{"formula": "MgZnTi₂O₆", "sg": "No. 146", "xc": "LDA+U", "remark": "doubtful: it includes the strain energy of another functional's geometry", "ΔH_mix relative to ZnTiO₃ (R3̄) and MgTiO₃ (R3̄) [meV atom⁻¹]": -2.942}